First-principles data

Calculations on the reaction HfCl4 → HfCl3* + Cl* at a full inhibitor layer of trichloro(propyl)silane (bound by Si(nPr)Cl3 → SiC3H7Cl* + 2 Cl*; 1.3 per nm²) on clean (0001) surface of ruthenium (1.57 nm² supercell) with r²SCAN+rVV10 (remark: the inhibitors move aside, over an unknown barrier) yield a Bader charge of the reacting Hf atom at the transition state of 2.16 e and a Bader charge of the reacting Cl atom at the transition state of -0.57 e.
Calculations on the reaction [C6H7N]* + MoCl5 → [C6H7N]·MoCl5 at a full inhibitor layer of aniline (bound by aniline → C6H6N* + H*; 1.7 per nm²) on clean a-HfO2 surface (1.19 nm² supercell) with r²SCAN+rVV10 (remark: one patch of a glass that a learned potential made) yield a Bader charge of the reacting Hf atom at the transition state of 2.65 e, a Bader charge of the reacting N atom at the transition state of -1.26 e and a Bader charge of the reacting Mo atom at the transition state of 1.97 e.
With r²SCAN+rVV10, we obtain for the reaction HfI4 → HfI3* + I* at a full inhibitor layer of trimethoxy(propyl)silane (bound by Si(nPr)(OMe)3 → SiC5H13O2* + CH2O* + ½ H2; 2.0 per nm²), less one molecule per cell, on clean (110) surface of tungsten (1.48 nm² supercell) (remark: the reference layer relaxed to a lower form) a Bader charge of the reacting Hf atom at the transition state of 1.71 e and a Bader charge of the reacting I atom at the transition state of -0.47 e.
Calculations on the reaction O-H* + O-HfBr3* → (O)2HfBr2* + HBr (later ligand exchange; following O-H* + HfBr4 → O-HfBr3* + HBr; the grafted Hf is bonded to one O and one OH of the surface) on amorphous SiO2 with 4.1 OH/nm² (1.45 nm² surface cell) with r²SCAN+rVV10 (remark: one patch of a glass that a learned potential made) yield a Bader charge of the reacting Hf atom at the transition state of 2.48 e and a Bader charge of the reacting Br atom at the transition state of -0.42 e.